Calculated properties

Compound; Case; Method; Remark; Lowest H ion impact energy that can deliver the threshold recoil for any residual damage [eV]; Lowest He ion impact energy that can deliver the threshold recoil for any residual damage [eV]; Lowest B ion impact energy that can deliver the threshold recoil for any residual damage [eV]; Lowest F ion impact energy that can deliver the threshold recoil for any residual damage [eV]; Lowest Ar ion impact energy that can deliver the threshold recoil for any residual damage [eV]; Lowest As ion impact energy that can deliver the threshold recoil for any residual damage [eV]
AlF3; recoiling F atom, α-AlF3 structure, bonded to 2 Al, 176-atom cell at 0 K, kicked along [-0.81 -0.19 1 0.1], 79° from pointing at a bonded neighbour, on a line that passes 0.8 Å from the F atom 3.3 Å ahead; r2SCAN molecular dynamics; "not checked against measurements; may depend on the cell's size, as an interstitial ended nearer an image of its vacancy; from the kinematics of one head-on collision with a free atom"; 179; 59.5; 37.0; 34.2; 39.1; 53.0